First-principles data

Ruddlesden-Popper Al2Sm2SrO7 | r2SCAN meta-GGA | largest local magnetic moment (spin contribution): 4.900 μB